reaction SiH2N(C(CH3)(NCH3))(CH3)* → SiHN(C(CH3)(NCH3))(CH3)* + H* on Sc/Si-terminated ScSi(010) (axes c < a < b) by harmonic transition-state theory on r2SCAN+rVV10//rev-vdW-DF2 (remark: the same calculation in rev-vdW-DF2 missed its lab check on barriers; the program warned about an electronic state; no saddle, as the path falls straight to the products) => log10(k_f/s⁻¹) at 200 °C 7.4, log10(k_f/s⁻¹) at 300 °C 8.3, log10(k_f/s⁻¹) at 400 °C 8.9, log10 of the reverse rate constant in s⁻¹ at 300 °C, per site at unit coverages 5.9